Calculated properties

With HSE06+D3(BJ), we obtain for CH4N2S (P4/nmm) a volume of 11.1 Å³ per atom. Calculations on ordered TiS1.5Te0.5 (P3m1, no. 156) with vdW-DF3-opt2 yield a volume of 20.6 Å³ per atom. Calculations on Ti2Ta5 intermetallic (R-3m, no. 166) (uniaxial [11-20] strain of +2%) with r2SCAN yield a volume of 17.9 Å³ per atom. With SevenNet-0 (machine-learned potential), we obtain for Zr6CN5 (C2/m) (+1% uniaxial strain along [010]) a volume of 12.5 Å³ per atom. With HSE06, we obtain for BeCdSe2 (I-42d) a volume of 22.1 Å³ per atom. With PET-OMat-S (machine-learned potential), we obtain for TiTaIrNi5 intermetallic (Pmm2, no. 25) (-1.5% biaxial strain parallel to (010)) a volume of 12.4 Å³ per atom. Calculations on ScGe2 (Cmcm) with PBEsol yield a volume of 17.8 Å³ per atom. With r2SCAN, we obtain for La4IrRh3Au2 intermetallic (Cm, no. 8) (uniaxial [100] strain of +1.5%) a volume of 23.3 Å³ per atom.